DFT results

HSEsol gives tetragonal NaAlTe₂ [I4/mcm, #140] (uniaxial strain ε = +1.5% along [100]) a theoretical electronic band gap of 1.9 eV. WC gives α-elemental tin (pressurized to 1 GPa) a theoretical electronic band gap of 0.0 eV. Measurements on Sn (α, Fd-3m) at ambient pressure find a band gap of 0.0 eV (0 K). rSCAN predicts that trigonal ordered Ga₀.₃₇₅Al₀.₆₂₅As [P3m1, #156] (+2.4% isotropic strain within the (112̄0) plane) has a theoretical electronic band gap of 1.1 eV. HSE06@PBE predicts that trigonal BaMg₂Bi₂ [P3̄m1, #164] has a theoretical electronic band gap of 1.2 eV. PBE0 predicts that monoclinic ScGaSi₂O₇ [C2, #5] has a theoretical electronic band gap of 6.9 eV. HSE06@PBE predicts that strontium acetylide-I (+3% [110] uniaxial strain, lateral dimensions fixed) has a theoretical electronic band gap of 3.0 eV. DFT (PBEsol) gives monoclinic LaScSi₂O₇ [C2, #5] (-3% isotropic strain within the (001) plane) a theoretical electronic band gap of 4.6 eV. rev-vdW-DF2 gives cubic ordered Sn₀.₃₇₅Si₀.₁₂₅Ge₀.₅ [P4̄3m, #215] a theoretical electronic band gap of 0.0 eV. HSE06@PBE gives trigonal AlBiO₄ [P3₁21, #152] a theoretical electronic band gap of 2.8 eV. SCAN predicts that trigonal La₂YLuO₆ [P3m1, #156] has a theoretical electronic band gap of 4.5 eV. DFT (PBE) gives trigonal Al₃As₂Sb [P3m1, #156] a theoretical electronic band gap of 0.6 eV. r2SCAN meta-GGA predicts that tetragonal LiLaNb₂O₇ [I4̄m2, #119] has a theoretical electronic band gap of 2.1 eV.